r2SCAN+rVV10 gives Cs2LiAg3Cl6 (C2) a mean atomic volume of 28.1 A^3/atom. r²SCAN predicts that Ni2AuAl (P4/mmm) has a volumetric mass density of 11.13 g/cm³, an energy above the lowest-energy combination of other phases of 29 meV per atom, a cohesive energy Ec of 4.44 eV atom⁻¹ and a density of states at the Fermi level of 0.27 per eV per atom. r²SCAN gives K2NiFe(CN)6 (Fm-3m) a ΔHf of -0.13 eV atom⁻¹. r2SCAN+rVV10 gives RbTe6 (C2/c) a calculated band gap of 0.00 eV.